Calculated properties

r2SCAN on r2SCAN+rVV10 geometries gives a free-standing (111) film of 5 cation layers cut from polar orthorhombic (Pca21) ZrO2 (polar axis c, at -3% biaxial strain, bare, faces named by its polarization as cut) (remark: not checked against measurements) a relative energy of the identically strained bulk counterpart (unstrained monoclinic P21/c bulk taken as zero) of 140.7 meV per cation.
PBEsol on r2SCAN+rVV10 geometries gives an unsupported c-HfO2(111) film (P-43m, 5 cation layers) (at +3% biaxial strain, bare, held to its symmetry) (remark: not checked against measurements) a relative energy of the identically strained bulk counterpart (unstrained monoclinic P21/c bulk taken as zero) of 203.2 meV per cation.
one-shot HSE06 on r2SCAN+rVV10 orbitals and geometries gives an isolated slab with 6 metal-atom layers built from bulk P42/nmc Hf0.5Zr0.5O2 in the (110) orientation (uncapped, strained -3% along both in-plane axes, Hf and Zr each occupying every other cation plane, face indexed on a 3.6 × 3.6 × 5.2 Å lattice) (remark: not checked against measurements) a relative energy of the identically strained bulk counterpart (unstrained monoclinic P21/c bulk taken as zero) of 215.9 meV per cation.